{"compound": "Re4CN", "space_group": "P-6m2", "method": "r2SCAN meta-GGA", "density [g/cm³]": 18.60, "energy above competing phases [meV/atom]": 15, "cohesive energy [eV/atom]": 7.17, "states at Fermi level [per eV per atom]": 0.27}
{"compound": "Na4CdP2", "space_group": "Cc", "method": "r2SCAN+rVV10", "density [g/cm³]": 3.02, "energy above competing phases [meV/atom]": 16, "cohesive energy [eV/atom]": 2.29}